Simulation summary

Within PET-OMAD-S (machine-learned potential), In5AlAs2P2Sb2 (space group Pm) is found to have a shear modulus (Hill average) of 24.26 GPa, a Young's modulus (Hill average) of 63.11 GPa, a highest zone-centre vibration of the computed cell of 346.0 cm⁻¹, an energy of mixing from In5AlP4Sb2 and In5AlAs4Sb2 in the Pm structure of 1.888 meV/atom, a Poisson's ratio (Hill average) of 0.300 and a Vickers hardness (empirical estimate) of 3.664 GPa.

Within PET-OMat-S (machine-learned potential), Ni7PtSn8 (space group P-3m1) is found to have a shear modulus (Hill average) of 35.64 GPa, a Young's modulus (Hill average) of 96.79 GPa, a highest zone-centre vibration of the computed cell of 258.3 cm⁻¹, an energy of mixing from PtSn and NiSn in the P63/mmc structure of 3.534 meV/atom, a Poisson's ratio (Hill average) of 0.358 and a longitudinal speed of sound in a polycrystal of 4.226 km/s.

Within PET-OMat-S (machine-learned potential), Ni2PtB (space group Cmcm, No. 63) is found to have a shear modulus (Hill average) of 57.29 GPa, a Young's modulus (Hill average) of 158.2 GPa, a Poisson's ratio (Hill average) of 0.381, a longitudinal speed of sound in a polycrystal of 4.866 km/s, a transverse speed of sound in a polycrystal of 2.136 km/s and an elastic Debye temperature of 326.0 K.

Fe8Co (space group I4/mmm) was studied in MEAM (force field), where its shear modulus (Hill average) equals 83.48 GPa, its Young's modulus (Hill average) equals 217.5 GPa, its elastic constant C11 equals 240.6 GPa, its elastic constant C12 equals 157.5 GPa, its elastic constant C13 equals 153.5 GPa and its elastic constant C33 equals 243.6 GPa.

Within MACE-MPA-0 (machine-learned potential), Ta6OsRu (space group C2/m) is found to have a shear modulus (Hill average) of 87.15 GPa, a Young's modulus (Hill average) of 235.8 GPa, a highest zone-centre vibration of the computed cell of 188.5 cm⁻¹, a Poisson's ratio (Hill average) of 0.353, a longitudinal speed of sound in a polycrystal of 4.778 km/s and a transverse speed of sound in a polycrystal of 2.278 km/s.

Within EAM (force field), Co3FeTi12 (space group C2/m, No. 12) is found to have a shear modulus (Hill average) of 30.87 GPa, a Young's modulus (Hill average) of 85.34 GPa, a highest zone-centre vibration of the computed cell of 328.5 cm⁻¹, a Poisson's ratio (Hill average) of 0.382, a longitudinal speed of sound in a polycrystal of 5.559 km/s and a transverse speed of sound in a polycrystal of 2.429 km/s.

Within PET-MAD-S 1.6+D3(BJ) (machine-learned potential), Li2TeI6 (space group R-3, No. 148) is found to have a shear modulus (Hill average) of 9.04 GPa, a Young's modulus (Hill average) of 22.25 GPa, an elastic constant C11 of 35.07 GPa, an elastic constant C12 of 8.53 GPa, an elastic constant C13 of 5.63 GPa and an elastic constant C33 of 19.65 GPa.

Pt5Mo (space group Cmmm, No. 65) was studied in MACE-MPA-0 (machine-learned potential), where its shear modulus (Hill average) equals 90.23 GPa, its Young's modulus (Hill average) equals 242.8 GPa, its Poisson's ratio (Hill average) equals 0.345, its longitudinal speed of sound in a polycrystal equals 4.481 km/s, its transverse speed of sound in a polycrystal equals 2.177 km/s and its elastic Debye temperature equals 291.6 K.

Gd6MoO12 (space group R-3) was studied in PBEsol, where its shear modulus (Hill average) equals 65.07 GPa, its Young's modulus (Hill average) equals 170.3 GPa, its elastic constant C11 equals 233.7 GPa and its elastic constant C12 equals 119.6 GPa.

NpLiNa3O5 (space group Cm, No. 8) was studied in PBEsol, where its shear modulus (Hill average) equals 38.31 GPa, its Young's modulus (Hill average) equals 94.92 GPa, its highest zone-centre vibration of the computed cell equals 675.2 cm⁻¹, its largest spin moment on one atom equals 0.904 μB, its energy of mixing from Na4NpO5 and Li4NpO5 in the I4/m structure equals 10.42 meV/atom and its Poisson's ratio (Hill average) equals 0.239.

Al9NbTi2 (space group Immm, No. 71) was studied in PET-MAD-S 1.6 (machine-learned potential), where its shear modulus (Hill average) equals 91.41 GPa, its Young's modulus (Hill average) equals 212.9 GPa, its Poisson's ratio (Hill average) equals 0.165, its longitudinal speed of sound in a polycrystal equals 7.731 km/s, its transverse speed of sound in a polycrystal equals 4.898 km/s and its elastic Debye temperature equals 641.0 K.

Within PBEsol, yttrium oxide (space group R-3c, No. 167) is found to have a shear modulus (Hill average) of 64.67 GPa, a Young's modulus (Hill average) of 169.2 GPa, an elastic constant C11 of 269.8 GPa, an elastic constant C12 of 136.8 GPa, an elastic constant C13 of 94.69 GPa and an elastic constant C33 of 177.3 GPa. In experiments on Y2O3 (Ia-3), the shear modulus is 65 GPa. In experiments on Y2O3 (cubic, Ia-3), the Young's modulus is 173 GPa.

Within r²SCAN, NbTaY2N4O2 (space group C2, No. 5) is found to have a shear modulus (Hill average) of 86.94 GPa, a Young's modulus (Hill average) of 228.3 GPa, a highest zone-centre vibration of the computed cell of 915.3 cm⁻¹, an energy of mixing from YTaN2O and YNbN2O in the Ima2 structure of 1.574 meV/atom, a Poisson's ratio (Hill average) of 0.313 and a longitudinal speed of sound in a polycrystal of 6.669 km/s.

Within PBEsol, AgTlS2 (space group I-42d) is found to have a shear modulus (Hill average) of 14.45 GPa, a Young's modulus (Hill average) of 40.02 GPa, an elastic constant C11 of 67.78 GPa, an elastic constant C12 of 52.79 GPa, an elastic constant C13 of 52.42 GPa and an elastic constant C33 of 68.33 GPa.

Within PBEsol, In5AsSb4 (space group Cm) is found to have a shear modulus (Hill average) of 21.39 GPa, a Young's modulus (Hill average) of 55.36 GPa, a Poisson's ratio (Hill average) of 0.294, a Vickers hardness (empirical estimate) of 3.230 GPa, a longitudinal speed of sound in a polycrystal of 3.596 km/s and a transverse speed of sound in a polycrystal of 1.942 km/s.

CsIBr (space group Cm, No. 8) was studied in HSE06, where its shear modulus (Hill average) equals 1.52 GPa, its Young's modulus (Hill average) equals 4.22 GPa, its energy of mixing from CsBr2 and CsI2 in the C2/m structure equals -11.19 meV/atom, its Poisson's ratio (Hill average) equals 0.385, its longitudinal speed of sound in a polycrystal equals 1.548 km/s and its transverse speed of sound in a polycrystal equals 0.669 km/s.

Cu6InO8 (space group Fm-3m) was studied in SevenNet-l3i5 (machine-learned potential), where its shear modulus (Hill average) equals 35.84 GPa, its Young's modulus (Hill average) equals 99.06 GPa, its elastic constant C11 equals 187.0 GPa, its elastic constant C12 equals 116.0 GPa, its elastic constant C44 equals 36.08 GPa and its Poisson's ratio (Hill average) equals 0.382.

Within PET-MAD-S 1.6 (machine-learned potential), ScNaCs2H6 (space group Fm-3m, No. 225) is found to have a shear modulus (Hill average) of 15.76 GPa, a Young's modulus (Hill average) of 37.44 GPa, an elastic constant C11 of 34.35 GPa, an elastic constant C12 of 12.82 GPa, an elastic constant C44 of 20.34 GPa and a Poisson's ratio (Hill average) of 0.188.

V2ScLaO8 (space group I-4m2, No. 119) was studied in r²SCAN, where its shear modulus (Hill average) equals 44.45 GPa, its Young's modulus (Hill average) equals 119.8 GPa, its energy of mixing from LaVO4 and ScVO4 in the I41/amd structure equals 62.72 meV/atom, its Poisson's ratio (Hill average) equals 0.347, its longitudinal speed of sound in a polycrystal equals 6.687 km/s and its transverse speed of sound in a polycrystal equals 3.237 km/s.

AgKSe (space group P4/nmm, No. 129) was studied in PBEsol, where its shear modulus (Hill average) equals 14.96 GPa, its Young's modulus (Hill average) equals 38.60 GPa, its elastic constant C11 equals 59.37 GPa, its elastic constant C12 equals 11.24 GPa, its elastic constant C13 equals 22.14 GPa and its elastic constant C33 equals 45.70 GPa.

Within PBEsol, Na4Cd4P2BiSb (space group Pm, No. 6) is found to have a shear modulus (Hill average) of 17.69 GPa, a Young's modulus (Hill average) of 46.35 GPa, a highest zone-centre vibration of the computed cell of 265.0 cm⁻¹, an energy of mixing from Na2Cd2PSb and Na2Cd2PBi in the R3m structure of 0.758 meV/atom, a Poisson's ratio (Hill average) of 0.310 and a longitudinal speed of sound in a polycrystal of 3.506 km/s.

Within PET-OMAD-S (machine-learned potential), Ge2Si7C (space group R3m, No. 160) is found to have a shear modulus (Hill average) of 50.20 GPa, a Young's modulus (Hill average) of 127.5 GPa, an elastic constant C11 of 156.3 GPa, an elastic constant C12 of 57.88 GPa, an elastic constant C13 of 50.95 GPa and an elastic constant C33 of 202.8 GPa.

FeMn3Ni4 (space group I4/mmm, No. 139) was studied in PET-OMat-S (machine-learned potential) (remark: doubtful: it relaxed to a cell whose proportions differ from the given one's by over 8%), where its shear modulus (Hill average) equals 40.47 GPa, its Young's modulus (Hill average) equals 110.6 GPa, its highest zone-centre vibration of the computed cell equals 290.2 cm⁻¹, its energy of mixing from NiFe and NiMn in the P4/mmm structure equals 34.89 meV/atom, its Poisson's ratio (Hill average) equals 0.367 and its longitudinal speed of sound in a polycrystal equals 4.967 km/s.

Within HSE06, LuY2Fr3S6 (space group C2/m, No. 12) is found to have a shear modulus (Hill average) of 26.96 GPa, a Young's modulus (Hill average) of 67.18 GPa, an energy of mixing from FrLuS2 and FrYS2 in the R-3m structure of 0.551 meV/atom, a Poisson's ratio (Hill average) of 0.246, a longitudinal speed of sound in a polycrystal of 3.746 km/s and a transverse speed of sound in a polycrystal of 2.174 km/s.

Zr2N2O (space group I4/mmm) was studied in SevenNet-l3i5+D3(BJ) (machine-learned potential), where its shear modulus (Hill average) equals 29.37 GPa, its Young's modulus (Hill average) equals 82.56 GPa, its elastic constant C11 equals 161.6 GPa, its elastic constant C12 equals 125.5 GPa, its elastic constant C13 equals 131.0 GPa and its elastic constant C33 equals 244.9 GPa.

Within EAM (force field), Cu2NiCo4 (space group C2/m, No. 12) is found to have a shear modulus (Hill average) of 65.46 GPa, a Young's modulus (Hill average) of 172.9 GPa, a highest zone-centre vibration of the computed cell of 287.8 cm⁻¹, an energy of mixing from Co5Cu2 and Ni5Cu2 in the C2/m structure of 0.686 meV/atom, a Poisson's ratio (Hill average) of 0.321 and a longitudinal speed of sound in a polycrystal of 5.292 km/s.

Within PET-OMat-S (machine-learned potential), Ga4InN4Sb (space group Imm2, No. 44) is found to have a shear modulus (Hill average) of 63.90 GPa, a Young's modulus (Hill average) of 159.6 GPa, a highest zone-centre vibration of the computed cell of 617.0 cm⁻¹, a Poisson's ratio (Hill average) of 0.248, a longitudinal speed of sound in a polycrystal of 5.523 km/s and a transverse speed of sound in a polycrystal of 3.195 km/s.

Within PET-OMat-S (machine-learned potential), Mg2CdHgZn2Te6 (space group C2) is found to have a shear modulus (Hill average) of 15.06 GPa, a Young's modulus (Hill average) of 39.76 GPa, a highest zone-centre vibration of the computed cell of 261.8 cm⁻¹, an energy of mixing from MgHgZnTe3 and MgCdZnTe3 in the Imm2 structure of 0.225 meV/atom, a Poisson's ratio (Hill average) of 0.320 and a longitudinal speed of sound in a polycrystal of 3.308 km/s.

Within MACE-MPA-0 (machine-learned potential), Zn2BaO3 (space group Immm, No. 71) is found to have a shear modulus (Hill average) of 48.91 GPa, a Young's modulus (Hill average) of 127.1 GPa and a Poisson's ratio (Hill average) of 0.299.

Within MACE-MPA-0 (machine-learned potential), Ta3VTi2Ge3 (space group Amm2, No. 38) is found to have a shear modulus (Hill average) of 94.12 GPa, a Young's modulus (Hill average) of 242.5 GPa, a highest zone-centre vibration of the computed cell of 316.9 cm⁻¹, an energy of mixing from TiTaGe and VTaGe in the P-62m structure of 1.940 meV/atom, a Poisson's ratio (Hill average) of 0.288 and a longitudinal speed of sound in a polycrystal of 5.473 km/s.

AgPSe (space group Pnma) was studied in PET-OMat-S (machine-learned potential), where its shear modulus (Hill average) equals 12.90 GPa, its Young's modulus (Hill average) equals 35.36 GPa, its highest zone-centre vibration of the computed cell equals 398.9 cm⁻¹, its Poisson's ratio (Hill average) equals 0.370, its longitudinal speed of sound in a polycrystal equals 3.487 km/s and its transverse speed of sound in a polycrystal equals 1.583 km/s.

cesium hexachloroplumbate(IV) (space group P-3m1, No. 164) was studied in PBEsol, where its shear modulus (Hill average) equals 5.02 GPa, its Young's modulus (Hill average) equals 13.15 GPa, its elastic constant C11 equals 27.80 GPa, its elastic constant C12 equals 9.67 GPa and its elastic constant C13 equals 4.67 GPa.